| Formula | Case | Theory | Remark | Surface stress f along the 5.09 Å cell axis (f > 0 for tension) [N/m] | Surface stress τ transverse to the 5.09 Å unit-cell edge (τ > 0 tensile) [N/m] | Absolute value of the shear surface stress τ_xy with x parallel to the 5.09 Å lattice vector [N/m] |
|---|---|---|---|---|---|---|
| freestanding (010)-oriented monoclinic HfO2 (P21/c) thin film with a thickness of 6 cation layers | 2 O replaced by 2 F apiece on each surface per 26 Å² cell | r2SCAN+rVV10 | not checked against measurements | 0.08 | -0.78 | 0.38 |